compound, space group, theory, result
Mg4In5Sn2, P2/m, r2SCAN meta-GGA, C11 59.2 GPa; C12 31.9 GPa; C13 43.0 GPa; C22 78.2 GPa; C23 29.9 GPa; C33 63.6 GPa
Bi2 C3 O9, No. 199, r2SCAN meta-GGA, average Bader volume per Bi atom 17.3 Å³; average Bader volume per C atom 3.4 Å³; average Bader volume per O atom 15.4 Å³
Mg1 Y1 Zn17, No. 160, r2SCAN meta-GGA, bandwidth of hyperbolic dispersion 0.00 eV; ⟨ε2^inter⟩ (800–2500 nm) 76
La3 Mo2 O10, No. 1, r2SCAN+U shifted to the HSE06 gap, refractive index extrapolated to infinite wavelength 2.23; ε_inf 4.97; refractive index at 589 nm 2.24; static electronic birefringence 0.114; birefringence at a wavelength of 589 nm 0.148; lowest photon energy with direct absorption coefficient α_dir ≥ 1 μm⁻¹ 1.62 eV
SrSnSi, C2/m, r2SCAN meta-GGA, bulk resistivity times mean free path along the axis where the product is largest 228 ×10⁻¹⁶ Ω m²
Mn1 O6 Pd1 Pt1, No. 163, r2SCAN meta-GGA, Vzz(Mn) 0.75 ×10²¹ V/m²; quadrupole asymmetry parameter for manganese 0.06; magnitude of CQ(Mn) 5.96 MHz; Mn NQR frequency ν_NQR (highest line) 1.79 MHz; Vzz(O) -15.3 ×10²¹ V/m²; quadrupole asymmetry parameter for oxygen 0.17
In1 Ir4 Sc5, No. 123, r2SCAN meta-GGA, small-sphere absorption in water over the 400–700 nm range 19 μm²/μm³; small-sphere absorption in water over the 700–1350 nm range 3.9 μm²/μm³
Mo4 Rh5 Zn1, No. 123, r2SCAN meta-GGA, N(EF) 0.50 per eV per atom
Ca2La2Sb2N, I4/mmm, r2SCAN+rVV10, L* value 65; a* -3; CIE 1976 b* coordinate -2; colour coordinate C* (CIELAB) 4
Cu1 Lu2 O14 Po2 S2, No. 2, r2SCAN+U, mean Bader charge on lutetium atoms 2.31 e; mean Bader charge on copper atoms 1.23 e; mean Bader charge on polonium atoms 2.40 e; mean Bader charge on sulfur atoms 4.10 e; mean Bader charge on oxygen atoms -1.35 e
K2SrCaF6, P21/c, HSE06 hybrid DFT, theoretical Eg^dir 8.72 eV; theoretical band gap with SOC 8.70 eV
Al1 La1 Mg1 Zn1, No. 216, r2SCAN meta-GGA, occupation n_5d per La atom 3.1; centroid of the occupied La 5d PDOS (EF = 0) -2.41 eV; occupation n_4f per La atom 0.2; centroid of the occupied La 4f PDOS (EF = 0) -1.08 eV; occupation n_3d per Zn atom 9.9; centroid of the occupied Zn 3d PDOS (EF = 0) -7.55 eV
In1 Mg2 N1, No. 166, r2SCAN meta-GGA, average Bader volume per Mg atom 6.0 Å³; average Bader volume per In atom 34.8 Å³; average Bader volume per N atom 21.1 Å³
Sr2PuS4, Pbam, r2SCAN+rVV10 shifted to the HSE06 gap, "theoretical absorption threshold measured from the band-gap energy 0.14 eV; lowest photon energy with direct absorption coefficient α_dir ≥ 10 μm⁻¹ 2.06 eV; coefficient of direct absorption for 589 nm light 8.7 per μm; ideal solar cell efficiency η (thickness L = 0.5 μm, direct absorption) 24.7 %"
Ag1 Ge4 La2 Ni3, No. 115, r2SCAN meta-GGA, mean Bader charge on lanthanum atoms 1.54 e; mean Bader charge on nickel atoms -0.40 e; mean Bader charge on silver atoms -0.38 e; mean Bader charge on germanium atoms -0.38 e
ordered Sn0.625Ge0.375Br2, No. 8, r2SCAN+rVV10, closest Ge–Br contact distance 2.54 angstrom; closest Sn–Br contact distance 2.77 angstrom
La10 Mg1 O30 Ti7, No. 143, r2SCAN shifted to the HSE06 gap, refractive index extrapolated to infinite wavelength 2.22; ε_inf 4.91; refractive index at 589 nm 2.28; static electronic birefringence 0.107; birefringence at a wavelength of 589 nm 0.116; Abbe number 27
Ru5 Sc4 V1, No. 123, r2SCAN meta-GGA, closest V–Ru contact distance 2.62 angstrom; closest Sc–Ru contact distance 2.71 angstrom
La2Pd5Ga, I4mm, r2SCAN meta-GGA, bulk resistivity times mean free path along the axis where the product is largest 43.2 ×10⁻¹⁶ Ω m²
Y3SbSe2, Immm, r2SCAN+rVV10, Y 4d projected DOS at the Fermi level (states/eV per Y atom) 0.70; Sb 5s projected DOS at the Fermi level (states/eV per Sb atom) 0.006; Sb 5p projected DOS at the Fermi level (states/eV per Sb atom) 0.11; Se 4p projected DOS at the Fermi level (states/eV per Se atom) 0.068
Ce1 Gd1 O2 Te1, No. 107, r2SCAN meta-GGA, mean Bader charge on cerium atoms 1.98 e; mean Bader charge on gadolinium atoms 2.04 e; mean Bader charge on oxygen atoms -1.35 e; mean Bader charge on tellurium atoms -1.31 e
Ag1 As2 Ba2 Cu1, No. 187, r2SCAN + SOC, spin-splitting energy ΔE (VB) 0.00 meV; SOC-induced conduction-band spin splitting 0.00 meV
Co4 Ga1 La1, No. 187, r2SCAN meta-GGA, reflectivity at 450 nm 52 %; reflectivity at 550 nm 56 %; reflectivity at 633 nm 59 %; reflectivity at 650 nm 60 %
CuCo4AlSe8, F-43m, r2SCAN + SOC, "bandgap (r2SCAN, SOC included) 0.44 eV"